Formula & Space group & Case & Functional & Result \\
\hline
Ni3Sn2Sb2 & C2/m & -1.5% uniaxial strain along [001] & GGA-PBE & density of states within about 0.2 eV of the Fermi level 0.400 states/eV per atom \\
HgGa2S4 & Ama2 & - & PET-MAD-S 1.6+D3(BJ) (machine-learned potential) & shear modulus (Hill average) 19.85 GPa; Young's modulus (Hill average) 51.87 GPa; highest zone-centre vibration of the computed cell 376.3 cm⁻¹; energy relative to the I-4 order 54.56 meV/atom; Poisson's ratio (Hill average) 0.306; longitudinal speed of sound in a polycrystal 3.796 km/s \\
In4PAs2Sb & Pmm2 & - & PET-OMat-S (machine-learned potential) & elastic Debye temperature 231.5 K \\
CaPbAl4S8 & P422 & - & PET-MAD-S 1.6 (machine-learned potential) & lowest optical phonon at the zone centre (negative if imaginary) 37.14 cm⁻¹ \\